1. Ca2LaAgF8 (I4/mmm): DFT (r2SCAN) electron band mass 0.62 mₑ
2. MnFe$_2$Rh intermetallic (#139): DFT (r2SCAN) (remark: doubtful: it relaxed to a cell whose proportions differ from the given one's by over 8%) total magnetic moment per atom 2.52 μB per atom
3. AlInSbBi (#25), -1.6% biaxial strain in the (010) plane: DFT-PBEsol (remark: without LO-TO splitting) highest optical phonon frequency at Γ 297 cm-1
4. In$_2$AlP$_3$ (indium aluminum phosphide) (#156): DFT (r2SCAN) min. optical phonon freq. at Γ (imag. as negative) 52.13 cm-1, directionally averaged lattice thermal conductivity κ$_L$ at 300 K 33.43 W/(m·K), in-plane (⊥ c) lattice thermal conductivity at 300 K 36.55 W/(m·K), c-axis lattice thermal conductivity at 300 K 27.19 W/(m·K), orientation-averaged phonon thermal conductivity at 300 K for isotopically pure material 33.56 W/(m·K)
5. Li$_4$Mg$_2$ZnCdAs$_4$ (#121): hybrid DFT (HSE06) density ρ 3.981 g/cm³, mean distance to the closest neighbouring atom 2.625 Å, unit-cell parameter a 6.138 Å, c-axis length 12.27 Å, average distance between Zn and its 4 nearest neighbours 2.584 Å, average distance between Cd and its 4 nearest neighbours 2.727 Å
6. TlCdSbCl$_6$ (#149): hybrid DFT (HSE06) calculated minimum direct band gap 3.912 eV
7. Li2MgCdN2 (R3m): RPA@r2SCAN formation energy from the elements -0.40 eV per atom
8. RaMgPH (#156), +1% biaxial strain in the (0001) plane, other dimensions held: DFT (r2SCAN) E(ε) − E(0) 1.889 meV/atom, avg. in-plane stress (+ = tension) 1.282 GPa
9. Fe$_3$PbGe$_2$ (iron lead germanide) (#187): MACE-MPA-0 (machine-learned potential) volume 16.7 A^3/atom
10. Pd2Si (P4/nmm): MN15-L electronic density of states near the Fermi level (within about 0.2 eV) 0.124 states/eV per atom
11. RbAgTiF$_6$ (rubidium silver titanium fluoride) (#149): DFT-PBEsol G$_{Hill}$ 7.11 GPa, Hill Young's modulus E$_H$ 19.27 GPa, elastic stiffness c11 45.23 GPa, elastic stiffness c12 33.94 GPa, elastic stiffness c13 13.95 GPa
12. ScHfIr$_2$ intermetallic (#139): DFT (r2SCAN) unit-cell parameter a 4.412 Å, c-axis length 6.977 Å, density ρ 14.86 g/cm³, mean distance to the closest neighbouring atom 2.812 Å